{"compound": "F-43m AlSb(110) on Fm-3m MgO(100)", "method": "r²SCAN+rVV10", "work of separation [J/m²]": 0.400, "shortest distance across [Å]": 1.84, "interface dipole [eV]": 2.20}
{"compound": "Fm-3m KBr(110) on R-3m RbHoSe2(10-14)", "method": "r²SCAN+rVV10", "work of separation [J/m²]": 0.303, "shortest distance across [Å]": 3.09, "interface dipole [eV]": -0.278}
{"compound": "cubic magnesium selenide (100) on a hexagonal gallium nitride (11-20) substrate", "method": "r²SCAN+rVV10", "work of separation [J/m²]": 2.02, "shortest distance across [Å]": 2.09, "interface dipole [eV]": -0.579}
{"compound": "cubic strontium sulfide (100) on a cubic strontium titanate (110) substrate, fit 2", "method": "r²SCAN+rVV10", "work of separation [J/m²]": 0.534, "shortest distance across [Å]": 2.41, "interface dipole [eV]": -0.703}
{"compound": "cubic scandium monosulfide (100) on a cubic magnesium sulfide (100) substrate, fit 2", "method": "r²SCAN+rVV10", "remark": "this method failed a lab check: work of separation", "work of separation [J/m²]": 0.396}
{"compound": "Im-3m W(110) on Pm-3m YbIn(110)", "method": "r²SCAN+rVV10", "work of separation [J/m²]": 2.99, "shortest distance across [Å]": 2.84, "contact potential [eV]": 1.46}
{"compound": "D019 trititanium aluminide (20-21) on a cubic sodium bromide (110) substrate, fit 3", "method": "r²SCAN+rVV10", "remark": "this method failed a lab check: work of separation", "work of separation [J/m²]": 0.684}
{"compound": "cubic sodium chloride (100) on a tetragonal lanthanum oxybromide (001) substrate", "method": "r²SCAN+rVV10", "work of separation [J/m²]": 0.163, "shortest distance across [Å]": 3.28, "interface dipole [eV]": 0.0909}
{"compound": "rhombohedral NaErS2 (10-14) on a B1 lithium fluoride (100) substrate", "method": "r²SCAN+rVV10", "work of separation [J/m²]": 0.425, "shortest distance across [Å]": 2.38, "interface dipole [eV]": 1.36}
{"compound": "Fm-3m NaCl(110) on P-43m Cu3VSe4(110), fit 2", "method": "r²SCAN+rVV10", "work of separation [J/m²]": 0.622, "shortest distance across [Å]": 2.21, "interface dipole [eV]": -0.394}
{"compound": "tetragonal magnesium fluoride (110) on a tetragonal lutetium phosphate (100) substrate", "method": "r²SCAN+rVV10", "work of separation [J/m²]": 0.570, "shortest distance across [Å]": 2.16, "interface dipole [eV]": 0.568}
{"compound": "antifluorite potassium telluride (111) on a cubic rubidium selenide (111) substrate", "method": "r²SCAN+rVV10", "work of separation [J/m²]": 0.411, "shortest distance across [Å]": 3.37, "interface dipole [eV]": 0.568}
{"compound": "trigonal hafnium disulfide (0001) on a tetragonal silver aluminum sulfide (101) substrate, fit 2", "method": "r²SCAN+rVV10", "work of separation [J/m²]": 0.255, "shortest distance across [Å]": 2.59, "interface dipole [eV]": -0.480}
{"compound": "I4/mmm Ba2ZrO4(001) on I4/mmm Ca4P2O(001)", "method": "r²SCAN+rVV10", "work of separation [J/m²]": 0.763, "shortest distance across [Å]": 2.36, "interface dipole [eV]": -2.04}
{"compound": "I-42d CuAlSe2(110) on F-43m AlAs(110)", "method": "r²SCAN+rVV10", "work of separation [J/m²]": 1.51, "shortest distance across [Å]": 2.34, "interface dipole [eV]": 0.0949}
{"compound": "I41/amd Mo2N(100) on P63mc ZnS(10-10) [4H polytype]", "method": "r²SCAN+rVV10", "remark": "this method failed a lab check: work of separation", "work of separation [J/m²]": 1.17}
{"compound": "cubic xenon (111) on a tetragonal BaAu2O4 (110) substrate", "method": "r²SCAN+rVV10", "work of separation [J/m²]": 0.106, "shortest distance across [Å]": 2.81, "interface dipole [eV]": -0.873}
{"compound": "cubic iridium (100) on a cubic titanium nitride (100) substrate", "method": "r²SCAN+rVV10", "work of separation [J/m²]": 3.24, "shortest distance across [Å]": 2.05, "contact potential [eV]": 2.95}
{"compound": "F-43m CdTe(111)B on Ibam SiS2(100)", "method": "r²SCAN+rVV10", "work of separation [J/m²]": 0.164, "shortest distance across [Å]": 2.77, "interface dipole [eV]": 0.756}
{"compound": "Fm-3m NbN(100) on P4/mmm FePt(001)", "method": "r²SCAN+rVV10", "work of separation [J/m²]": 2.86, "shortest distance across [Å]": 2.48, "contact potential [eV]": -1.99}
{"compound": "cubic strontium fluoride (110) on a cubic boron arsenide (110) substrate", "method": "r²SCAN+rVV10", "work of separation [J/m²]": 0.236, "shortest distance across [Å]": 3.10, "interface dipole [eV]": -0.318}
{"compound": "orthorhombic CsCuO (110) on a hexagonal perovskite Ba5Nb4O15 (0001) substrate", "method": "r²SCAN+rVV10", "work of separation [J/m²]": 0.628, "shortest distance across [Å]": 2.70, "interface dipole [eV]": -1.39}
{"compound": "Fd-3m Si(110) on I-42d CuGaS2(110)", "method": "r²SCAN+rVV10", "work of separation [J/m²]": 2.19, "shortest distance across [Å]": 2.22, "interface dipole [eV]": 0.302}
{"compound": "orthorhombic AlO2H (100) on a monoclinic alumina (100) substrate", "method": "r²SCAN+rVV10", "work of separation [J/m²]": 0.583, "shortest distance across [Å]": 2.03, "interface dipole [eV]": -1.21}
{"compound": "cubic lithium chloride (100) on a cubic Ca3BiN (110) substrate, fit 2", "method": "r²SCAN+rVV10", "work of separation [J/m²]": 0.483, "shortest distance across [Å]": 1.98, "interface dipole [eV]": 0.629}
{"compound": "bixbyite gadolinium oxide (110) on a cubic copper tantalum sulfide (110) substrate", "method": "r²SCAN+rVV10", "work of separation [J/m²]": 1.07, "shortest distance across [Å]": 1.85, "interface dipole [eV]": -1.11}
{"compound": "face-centered cubic gold (111) on a rhombohedral indium fluoride (0001) substrate", "method": "r²SCAN+rVV10", "remark": "this method failed a lab check: work of separation", "work of separation [J/m²]": 0.362}
{"compound": "cubic hafnium oxide (111) on a hexagonal gallium nitride (10-10) substrate", "method": "r²SCAN+rVV10", "work of separation [J/m²]": 1.75, "shortest distance across [Å]": 1.92, "interface dipole [eV]": -0.0834}
{"compound": "cubic potassium chloride (100) on a cubic indium arsenide (100) substrate", "method": "r²SCAN+rVV10", "work of separation [J/m²]": 0.359, "shortest distance across [Å]": 2.93, "interface dipole [eV]": -1.25}
{"compound": "face-centered cubic aluminum (110) on a cubic beryllium sulfide (110) substrate", "method": "r²SCAN+rVV10", "remark": "this method failed a lab check: work of separation", "work of separation [J/m²]": 0.503}
{"compound": "cubic LiZn (100) on a hexagonal aluminum nitride (10-10) substrate", "method": "r²SCAN+rVV10", "remark": "this method failed a lab check: work of separation", "work of separation [J/m²]": 1.51}
{"compound": "cubic zirconium nitride (100) on a hexagonal Nb2AlC (0001) substrate", "method": "r²SCAN+rVV10", "work of separation [J/m²]": 2.79, "shortest distance across [Å]": 2.74, "contact potential [eV]": -2.71}